| crystal | space group | method | remark | result |
|---|---|---|---|---|
| Cl6 Rb1 Sb1 Sr1 | P312 | PET-OMAD-S+D3(BJ) (machine-learned potential) | doubtful: it relaxed to a cell whose proportions differ from the given one's by over 8% | elastic constant C44 5.83 GPa; Poisson's ratio (Hill average) 0.395; longitudinal speed of sound in a polycrystal 2.647 km/s; transverse speed of sound in a polycrystal 1.104 km/s; elastic Debye temperature 116.8 K |
| Cu2 Na1 P1 Se4 | I-42m | PET-OMAD-S (machine-learned potential) | - | elastic constant C44 21.66 GPa; highest zone-centre vibration of the computed cell 381.9 cm⁻¹; Poisson's ratio (Hill average) 0.350; longitudinal speed of sound in a polycrystal 3.953 km/s; transverse speed of sound in a polycrystal 1.899 km/s; elastic Debye temperature 227.2 K |
| Bi2 Ge1 Se1 Te3 | R3m | DFT-LDA | - | elastic constant C44 37.60 GPa; Poisson's ratio (Hill average) 0.238 |
| B2 Ba1 Er1 O6 | R-3 | SevenNet-0 (machine-learned potential) | - | elastic constant C44 18.79 GPa; Poisson's ratio (Hill average) 0.344; longitudinal speed of sound in a polycrystal 4.434 km/s; transverse speed of sound in a polycrystal 2.165 km/s; elastic Debye temperature 296.0 K |
| Au1 N1 Ta1 Zr2 | P4/mmm | MACE-MPA-0 (machine-learned potential) | - | elastic constant C44 61.83 GPa; Poisson's ratio (Hill average) 0.328; longitudinal speed of sound in a polycrystal 4.918 km/s; transverse speed of sound in a polycrystal 2.490 km/s; elastic Debye temperature 325.1 K |
| Pt4 Ta1 | I4/m | SevenNet-l3i5 (machine-learned potential) | - | elastic constant C44 69.69 GPa; Poisson's ratio (Hill average) 0.391; longitudinal speed of sound in a polycrystal 4.108 km/s; transverse speed of sound in a polycrystal 1.739 km/s; elastic Debye temperature 232.8 K |
| Cl1 H2 K3 | P-3m1 | SevenNet-0 (machine-learned potential) | - | elastic constant C44 10.79 GPa; Poisson's ratio (Hill average) 0.251; longitudinal speed of sound in a polycrystal 4.172 km/s; transverse speed of sound in a polycrystal 2.406 km/s; elastic Debye temperature 266.6 K |
| stannite-type Cu2CdGeTe4 | - | DFT (PBEsol) | - | elastic constant C44 29.17 GPa; Poisson's ratio (Hill average) 0.324; longitudinal speed of sound in a polycrystal 3.658 km/s; transverse speed of sound in a polycrystal 1.868 km/s; elastic Debye temperature 205.2 K |
| Nb2 Si2 Zr1 | P4/mbm | PET-OMAD-S (machine-learned potential) | - | elastic constant C44 103.4 GPa; Poisson's ratio (Hill average) 0.237; longitudinal speed of sound in a polycrystal 6.568 km/s; transverse speed of sound in a polycrystal 3.857 km/s; elastic Debye temperature 501.4 K |
| Al3 Ru4 W1 | I4/mmm | MACE-MPA-0 (machine-learned potential) | - | elastic constant C44 125.9 GPa; Poisson's ratio (Hill average) 0.282; longitudinal speed of sound in a polycrystal 6.713 km/s; transverse speed of sound in a polycrystal 3.700 km/s; elastic Debye temperature 509.4 K |
| Fe3 Ga1 Sn2 | P6/mmm | MACE-MPA-0 (machine-learned potential) | - | elastic constant C44 49.91 GPa; Poisson's ratio (Hill average) 0.275; longitudinal speed of sound in a polycrystal 4.839 km/s; transverse speed of sound in a polycrystal 2.696 km/s; elastic Debye temperature 347.5 K |
| Al1 Hf1 Ir1 Mg1 | F-43m | DFT (PBEsol) | - | elastic constant C44 113.1 GPa; Poisson's ratio (Hill average) 0.310; longitudinal speed of sound in a polycrystal 4.781 km/s; transverse speed of sound in a polycrystal 2.510 km/s; elastic Debye temperature 331.1 K |
| Pb1 Se4 Zn3 | P-43m | optB88-vdW | doubtful: the pseudopotential, basis or grid may have caused an error | elastic constant C44 0.03 GPa |
| Ba1 N2 Sr1 Zn1 | I4mm | SevenNet-l3i5 (machine-learned potential) | - | elastic constant C44 13.08 GPa; Poisson's ratio (Hill average) 0.330; longitudinal speed of sound in a polycrystal 3.923 km/s; transverse speed of sound in a polycrystal 1.978 km/s; elastic Debye temperature 237.5 K |
| GaAl2As2Sb | P3m1 | DFT (PBEsol) | - | elastic constant C44 31.16 GPa; Poisson's ratio (Hill average) 0.265; Vickers hardness (empirical estimate) 5.266 GPa; longitudinal speed of sound in a polycrystal 4.973 km/s; transverse speed of sound in a polycrystal 2.812 km/s; elastic Debye temperature 319.3 K |
| As2 Ca1 Cd2 | P-3m1 | PET-OMAD-S (machine-learned potential) | - | elastic constant C44 26.54 GPa; Poisson's ratio (Hill average) 0.267; longitudinal speed of sound in a polycrystal 3.986 km/s; transverse speed of sound in a polycrystal 2.246 km/s; elastic Debye temperature 259.9 K |
| Al2 Cr1 N1 Sc1 | P4/mmm | PET-OMat-S (machine-learned potential) | - | elastic constant C44 61.14 GPa; highest zone-centre vibration of the computed cell 502.0 cm⁻¹; Poisson's ratio (Hill average) 0.351; longitudinal speed of sound in a polycrystal 6.215 km/s; transverse speed of sound in a polycrystal 2.974 km/s; elastic Debye temperature 412.4 K |
| Na2AgRhCl6 | R3 | PET-OMat-S+D3(BJ) (machine-learned potential) | doubtful: it relaxed to a cell whose proportions differ from the given one's by over 8% | elastic constant C44 7.53 GPa; Poisson's ratio (Hill average) 0.340; longitudinal speed of sound in a polycrystal 3.182 km/s; transverse speed of sound in a polycrystal 1.568 km/s; elastic Debye temperature 183.2 K |
| Cu3 Pt1 Ta2 | R-3m | EAM (force field) | - | elastic constant C44 48.17 GPa; Poisson's ratio (Hill average) 0.357; longitudinal speed of sound in a polycrystal 4.020 km/s; transverse speed of sound in a polycrystal 1.895 km/s; elastic Debye temperature 263.5 K |
| As1 B6 P2 Sb3 | P3m1 | DFT (PBEsol) | - | elastic constant C44 94.21 GPa; Poisson's ratio (Hill average) 0.181; Vickers hardness (empirical estimate) 15.23 GPa; longitudinal speed of sound in a polycrystal 7.034 km/s; transverse speed of sound in a polycrystal 4.389 km/s; elastic Debye temperature 584.0 K |
| Al1 As1 Ca1 O1 | P63mc | SevenNet-0 (machine-learned potential) | - | elastic constant C44 28.36 GPa; Poisson's ratio (Hill average) 0.266; longitudinal speed of sound in a polycrystal 5.268 km/s; transverse speed of sound in a polycrystal 2.974 km/s; elastic Debye temperature 368.1 K |
| Fe1 Ga1 Ge1 | F-43m | DFT (PBEsol) | - | elastic constant C44 47.12 GPa; Poisson's ratio (Hill average) 0.364; longitudinal speed of sound in a polycrystal 5.093 km/s; transverse speed of sound in a polycrystal 2.352 km/s; elastic Debye temperature 322.9 K |
| NbMn | Pm-3m | DFT-LDA | - | elastic constant C44 65.71 GPa; Poisson's ratio (Hill average) 0.332; longitudinal speed of sound in a polycrystal 6.503 km/s; transverse speed of sound in a polycrystal 3.261 km/s; elastic Debye temperature 457.1 K |
| Ru2 Sb1 Ti1 | P4/mmm | PET-MAD-S 1.6 (machine-learned potential) | - | elastic constant C44 64.74 GPa; Poisson's ratio (Hill average) 0.311; longitudinal speed of sound in a polycrystal 5.228 km/s; transverse speed of sound in a polycrystal 2.737 km/s; elastic Debye temperature 365.8 K |
| Fe1 Zn1 Zr2 | P4/mmm | PET-OMat-S (machine-learned potential) | - | elastic constant C44 15.05 GPa; Poisson's ratio (Hill average) 0.394; longitudinal speed of sound in a polycrystal 4.463 km/s; transverse speed of sound in a polycrystal 1.864 km/s; elastic Debye temperature 242.3 K |
| As1 Ga5 N2 P2 | R3m | PET-OMat-S (machine-learned potential) | - | elastic constant C44 44.79 GPa; Poisson's ratio (Hill average) 0.259; Vickers hardness (empirical estimate) 7.419 GPa; longitudinal speed of sound in a polycrystal 5.580 km/s; transverse speed of sound in a polycrystal 3.184 km/s; elastic Debye temperature 405.1 K |
| Cd1 Pt1 Sn1 | F-43m | DFT (PBEsol) | - | elastic constant C44 27.45 GPa; Drude plasma energy (mean over directions) 7.430 eV; resistivity times mean free path, ρλ (mean over directions) 9.556 10⁻¹⁶ Ω m²; Poisson's ratio (Hill average) 0.390; longitudinal speed of sound in a polycrystal 3.596 km/s; transverse speed of sound in a polycrystal 1.527 km/s |
| Mo1 Nb2 Pt1 | Fm-3m | HSE06 hybrid DFT | - | elastic constant C44 96.13 GPa; Poisson's ratio (Hill average) 0.374 |
| CaLaSbTe | R3m | PET-OMAD-S (machine-learned potential) | - | elastic constant C44 31.16 GPa; Poisson's ratio (Hill average) 0.309; longitudinal speed of sound in a polycrystal 3.458 km/s; transverse speed of sound in a polycrystal 1.818 km/s; elastic Debye temperature 188.8 K |
| Al5 Rh1 Ti1 | P4/mmm | PET-OMat-S (machine-learned potential) | - | elastic constant C44 70.17 GPa; Poisson's ratio (Hill average) 0.263; longitudinal speed of sound in a polycrystal 7.001 km/s; transverse speed of sound in a polycrystal 3.972 km/s; elastic Debye temperature 518.9 K |
| Ga3 In1 P2 Sb2 | P-4m2 | DFT (PBEsol) | - | elastic constant C44 43.45 GPa; Poisson's ratio (Hill average) 0.264; Vickers hardness (empirical estimate) 5.168 GPa; longitudinal speed of sound in a polycrystal 4.559 km/s; transverse speed of sound in a polycrystal 2.583 km/s; elastic Debye temperature 290.7 K |
| Cs2Zn2AsSb | P-6m2 | DFT (PBEsol) | - | elastic constant C44 12.74 GPa; Poisson's ratio (Hill average) 0.246; longitudinal speed of sound in a polycrystal 3.243 km/s; transverse speed of sound in a polycrystal 1.883 km/s; elastic Debye temperature 194.2 K |